{"formula": "SiH3N(CH3)2 adsorbed on Si-terminated NbSi2(10-12) precovered with 6.5 Br per nm²", "case": "1.53 nm² cell", "xc": "r²SCAN+rVV10//rev-vdW-DF2", "remark": "the same calculation in rev-vdW-DF2 missed its lab check on clean surfaces; the surface itself rearranges; an adsorbed state may be short-lived; it may split as it lands; it binds differently on the clean surface", "adsorption energy difference from the bare surface (positive if weaker) [eV]": 1.43}
{"formula": "N dangling bond backed by three Ga, with the N replaced by S, near the SiO2/polar Al0.25Ga0.75N interfaces", "case": "1.1 Å into the Al0.25Ga0.75N from its (000-1) nitrogen-face interface with SiO2 (interface 2)", "xc": "HSE", "remark": "one site in one model", "net spin polarization N↑ − N↓ in charge state +2 [Bohr magnetons]": 0.00, "shortest bond length of the S atom, to Ga, charge state +2 [Å]": 2.218, "net atomic charge on the S atom from IAO population analysis, charge state +2 [e]": -0.15}
{"formula": "HfO4Si", "sg": "No. 141", "case": "Ni dopant on a Hf site (NiHf), most stable configuration of each charge state", "xc": "r²SCAN", "remark": "not checked against measurements", "relaxation volume for q = -1, E_F at the VBM [Å^3]": -2.5, "relaxation volume in charge state -1 with the Fermi level at the conduction band minimum [Å^3]": -6.5}
{"formula": "amorphous Na2Si2O5", "case": "one He atom, at one cell's bottleneck, in a ring of 2 Na, 5 Si and 7 O atoms, centred 1.22 Å from the nearest atom of the undisturbed glass, closest contact He to O 2.36 Å", "xc": "r²SCAN+rVV10", "remark": "not checked against measurements; a learned potential made the glass; bonds of the glass change", "E_TS − E_gas for permeation (TS: highest point of the easiest path through the glass, gas: free-gas reference state) [eV]": 0.34, "activation energy for diffusion, from the most stable site to the top of the easiest path through the glass [eV]": 0.36, "zero-point energy (ZPE) correction to the energy barrier for permeation [eV]": 0.04}
{"formula": "α-cristobalite SiO2(101) with 4.9 single silanols per nm²", "case": "band of the bend of OH bonded to Si (mixed with the Si-O stretch of OH bonded to Si; motion of the slab's own bonds; the higher in wavenumber of 2 such; one mode per cell) at the reacting site before the step O-MoOCl3* + H → O-MoOCl2* + HCl (earlier: MoOCl4 binds at O-H and loses Cl as HCl), 1.6 nm² cell", "xc": "GGA-PBEsol", "remark": "not checked against measurements", "per-cell infrared absorption intensity for light polarized normal to the surface [km/mol]": 38}
{"formula": "amorphous In-Ga mixed oxide with a molar In-to-Ga ratio of 2:1", "case": "O atom (neighbours In at 2.05 Å (which has 5 O), In at 2.09 Å (5 O), In at 2.19 Å (6 O); 2.8 Å from the defect) at interstitial H (charge -1; as H on metal; nearest metals Ga at 1.6 Å, In at 2.3 Å, In at 2.9 Å, In at 3.5 Å and In at 3.6 Å)", "xc": "r²SCAN", "remark": "not checked against measurements; a learned potential made the glass; usually not the lowest form at this charge; includes a lasting rearrangement of the glass; without the cell's charged background, about 0.2 eV higher per unit of positive charge; with the core hole its sign may differ", "initial-state O 1s core-level binding energy shift relative to the O average in the defect-free film [eV]": -0.63, "initial-state contribution to the O 1s binding energy shift, referenced to the same atom with no defect present [eV]": -0.65}
{"formula": "polar α-In2Se3-type monolayer Ga2Te3 covered with a monolayer of GaS", "case": "(2×2)/(√3×√3)R30° supercell, polar layer strained to match, polarization pointing toward GaS on its tetrahedral side", "xc": "r²SCAN+rVV10", "remark": "not checked against measurements", "valence band maximum relative to the vacuum above (at 0.47 of the way from Γ to K in the supercell's folded zone) [eV]": -4.603, "share of the VBM partial charge density in layer 1 from the bottom [%]": 100, "share of the VBM partial charge density in layer 2 from the bottom [%]": 0.00, "CBM vs. the upper vacuum level, at the folded-zone M point of the supercell [eV]": -4.142, "projected weight of the lowest-energy conduction band state on layer 1 from the bottom [%]": 100, "projected weight of the lowest-energy conduction band state on layer 2 from the bottom [%]": 0.00}
{"formula": "splitting of HfF3-OHf(OH)3 (HfO2 model cluster) at the Hf–O bond by H2O2 (its O–O bond remaining unbroken) under aqueous conditions", "case": "3 additional explicit waters, etchant concentration 1 mol L⁻¹, via initial coordination of the entering ligand to the metal, not the lowest route located", "xc": "PBE0-D3(BJ)/SMD//B3LYP-D4", "remark": "this method missed its lab check; the metal has fewer neighbors than in many solids, so may react far more easily than its film; the metal may hold too few waters; ωB97M-V's barriers on metals are below measured ones; forms with a further bridge, which can be much lower, were left out", "activation free energy at 25 °C (largest rise from the reactants or any earlier minimum) [kJ/mol]": 55.9}
{"formula": "zinc-blende InP", "sg": "F-43m", "case": "Sn on In's site next to a vacancy of P, in its lowest form at each charge", "xc": "DD-r²SCAN", "P_min (q = 0), lowest principal value of the elastic dipole tensor P_ij (P > 0 for expansion) [eV]": -13.5, "median of the three elastic dipole tensor eigenvalues for the defect with charge 0 (positive when the crystal tends to expand) [eV]": -6.3, "maximum eigenvalue of the elastic dipole tensor P_ij for q = 0 (positive = expansive) [eV]": 1.5}
{"formula": "a Ge dangling bond (backed by three Ge) near the interface of HfO2 on Ge(001)", "case": "0.6 Å into the Ge from interface 1, the upper (001) face of Ge against HfO2, total charge 0, reaction: Ge• + HCl → Ge-Cl + H", "xc": "HISS", "remark": "one path at one site in one model; the released atom ends up bonded, not free; an end point may not be fully relaxed; more than one step, with one saddle converged; the path dips below its start; not checked against measurements", "forward energy barrier [eV]": 0.64}
{"formula": "H_i near the SiO2/GaN(1-100) interface", "case": "amorphous SiO2 layer, 4.6 Å away from interface 1, bonded to 1 oxygen when the charge is +1 and to 1 silicon when it is -1", "xc": "HSE", "remark": "one site in one model; one charge is only metastable; its depth differs with its charge; this method missed its lab check; includes rebonding", "configuration coordinate displacement ΔQ for the +1/-1 transition [amu^½ Å]": 10.9}
{"formula": "second saddle point along the reaction coordinate for Sc–O cleavage by HF2⁻ in water (Sc2O3 modeled as a Sc(OH)F(H2O)-OSc(OH)2(H2O) cluster)", "case": "3 further explicit waters, etchant at 1 mol/L, a path on which the metal first binds the new group; at this point: Sc-F forms", "xc": "ωB97M-V/SMD//B3LYP-D4", "Wiberg bond order (WBO) of the forming scandium–fluorine bond": 0.10}
{"formula": "gaseous AsBr", "case": "name: arsenic monobromide", "xc": "G0W0@ωB97X-D3(BJ)//ωB97X-D3(BJ)", "remark": "not checked against measurements", "electron binding energy of occupied level 7, numbered downward from the highest with degenerate levels taken together [eV]": 24.7}
{"formula": "ZB AsIn", "case": "Mn dopant on an In site (MnIn), defect charge -1, spin moment 5 μ_B, concentration 1·10²⁰ cm⁻³, neglecting scattering by free electrons and holes", "xc": "HSE06 (partly with r²SCAN force constants) + T-matrix and Boltzmann transport", "remark": "the same calculation in r2SCAN missed its lab check on dopants that give free carriers; the defect's scattering is probably a little low; leaves out scattering by the defect's spin or reorientation; the change in the bonds probably reaches beyond the atoms calculated", "average rate of phonon scattering by defects at 0.5 THz [ns⁻¹]": 0.050, "average rate of phonon scattering by defects at 1 THz [ns⁻¹]": 1.2, "average rate of phonon scattering by defects at 1.5 THz [ns⁻¹]": 12, "average rate of phonon scattering by defects at 2 THz [ns⁻¹]": 30}
{"formula": "the gas-phase dissociative ionization e⁻ + Mn(OH)(acac) → Mn(acac) + OH⁺ + 2 e⁻", "case": "acac: acetylacetonato", "xc": "PBE0-D3(BJ)//ωB97X-D3(BJ)", "remark": "not checked against measurements", "thermochemical threshold E_th(0 K) [eV]": 17.18}
{"formula": "gas-phase activation of CH4 by Ir(Me-amd)(CO) to give the oxidative addition product IrH(Me-amd)(CH3)(CO)", "case": "Me-amd: N,N'-dimethylacetamidinate", "xc": "transition-state theory with Eckart tunneling on r²SCAN-D4//ωB97X-D3(BJ)", "remark": "the same calculation in ωB97M-V missed its lab check on rates; in ωB97M-V at 300 °C it's limited by collisions, so only an upper bound; overstated, as the saddle lies below the reactants; may be far slower at low pressure", "log10 k at 100 °C (high-pressure limit, k in cm³ molecule⁻¹ s⁻¹)": -9.2, "log10 k at 200 °C (high-pressure limit, k in cm³ molecule⁻¹ s⁻¹)": -9.2, "log10 k at 300 °C (high-pressure limit, k in cm³ molecule⁻¹ s⁻¹)": -9.2, "log10 k at 400 °C (high-pressure limit, k in cm³ molecule⁻¹ s⁻¹)": -9.1}
{"formula": "dissociation of adsorbed Ir(cyclo[CCHCHCHCH])(C2H4)2 into Ir(C2H4)2* and cyclo[CCHCHCHCH]* on Ir(100)", "xc": "optB88-vdW//rev-vdW-DF2", "remark": "the same calculation in rev-vdW-DF2 missed its lab check; an adsorbate's ring lies on the surface, and has nearly left its metal", "E_a from the adsorbed reactant [eV]": 0.48}
{"formula": "single Ag atom adsorbed on the Pt(111) surface at a biaxial tensile strain of 1.5%", "xc": "transition-state theory on RPBE with PBEsol's prefactor", "remark": "not checked against measurements", "adatom hop rate per path along the easy diffusion direction at 25 °C [s⁻¹]": 2.5e+10, "adatom hop rate per path along the easy diffusion direction at 100 °C [s⁻¹]": 5.8e+10}
{"formula": "amorphous phase of In-Ga-Zn-O with 5:1:6 cation stoichiometry", "case": "O atom (bonded to 3 In and 1 Zn; 2.62 Å from the defect) at interstitial H (charge -1; as H on metal; nearest metals Zn at 1.6 Å, Zn at 1.9 Å, In at 2.0 Å, Zn at 2.2 Å and In at 3.4 Å)", "xc": "LAK on r²SCAN geometries", "remark": "such values missed their lab check; a learned potential made the glass; usually not the lowest form at this charge", "¹⁷O NMR quadrupolar coupling parameter C_Q [MHz]": 2.89}
{"formula": "ScAl", "sg": "Pm-3m", "case": "Hf on Sc's site, rich limits set by the pure elements or spontaneous vacancies, ignoring other compounds", "xc": "PBEsol on r²SCAN geometries", "remark": "not checked against measurements", "solution energy of Hf under Sc-rich conditions, relative to bulk Hf [eV]": 0.49, "solution energy of Hf under Al-rich conditions, relative to bulk Hf [eV]": -0.44}
{"formula": "diamond cubic Si", "sg": "No. 227", "case": "Au–Si complex (Au_Si–Si_i), total magnetic moment 0 μB for q = +1 and 1 μB for q = 0", "xc": "HSE", "remark": "it has rearranged away from the named sites; one charge is never the lowest (negative U)", "trap level E_t − E_v (0/+) [eV]": 0.96, "trap depth E_c − E_t (0/+) [eV]": 0.18}
{"formula": "SiH2Cl2/Mo3Si(110) (Si termination, PF3 precoverage 3.7 nm⁻²)", "case": "cell cross-section 1.35 nm^2", "xc": "rev-vdW-DF2", "remark": "the layer rearranges into a higher form than its reference, and a lower one may exist; an adsorbed state may be short-lived", "adsorbate net charge from Bader charge analysis [e]": -0.39, "adsorption-induced work function change [eV]": 0.04, "highest-frequency harmonic mode of the adsorbate [1/cm]": 1582}
{"formula": "breaking of the Si-O bond in a cluster model of SiO2, Si(OH)2F-OSiH3, on reaction with HF2⁻ in the aqueous phase", "case": "explicit solvation by 4 further H2O, 1 mol dm⁻³ etchant, by an associative mechanism", "xc": "PBE0-D3(BJ)/SMD//B3LYP-D4", "remark": "this method missed its lab check; the change with temperature is unreliable", "log10 of the Eyring rate constant per bond (s⁻¹) at 80 °C and 1 M etchant": 6.1}
{"formula": "gaseous In(C5Me5)Me", "case": "name: methyl(pentamethylcyclopentadienyl)indium", "xc": "binary-encounter-Bethe (BEB) theory on G0W0 levels//ωB97X-D3(BJ)", "remark": "not checked against measurements", "σ_ion (total, electron impact, 50 eV) [Å²]": 34.7, "σ_ion (total, electron impact, 70 eV) [Å²]": 36.1, "σ_ion (total, electron impact, 100 eV) [Å²]": 34.7, "σ_ion (total, electron impact, 200 eV) [Å²]": 27.3, "σ_ion (total, electron impact, 500 eV) [Å²]": 16.0, "σ_ion (total, electron impact, 1000 eV) [Å²]": 9.67}